{"formula": "CuMn₂ScSe₄", "sg": "P4₂/nmc", "xc": "GGA-PBE", "calculated direct band gap [eV]": 1.63}
{"formula": "FSSm", "sg": "P4/nmm", "xc": "GGA-PBE", "shear modulus μ [GPa]": 51, "elastic modulus [GPa]": 132}
{"formula": "Br₄CdKRb", "sg": "Cmcm", "xc": "r²SCAN", "calculated density [g/cm³]": 3.23, "cohesion energy [eV/atom]": 2.71}
{"formula": "GdZnPO", "sg": "R-3m", "xc": "r²SCAN+rVV10", "cell volume per atom [Å^3/atom]": 16.6}
{"formula": "CrGeHO₄", "sg": "Pm", "xc": "r²SCAN", "elastic modulus [GPa]": 320}
{"formula": "Sb2Te3", "sg": "C2/m", "xc": "HSE", "calculated band-gap energy [eV]": 0.59, "observed": "Sb2Te3 (R-3m): band gap 0.3 eV (300 K)"}
{"formula": "Rb2TiTeS2", "sg": "Cmcm", "xc": "DD-r²SCANH with spin-orbit coupling", "calculated band-gap energy [eV]": 2.08}
{"formula": "CdRh₂Se₄", "sg": "Fd3̄m", "xc": "r²SCAN+rVV10", "magnetic moment per atom [Bohr magnetons per atom]": 0.00}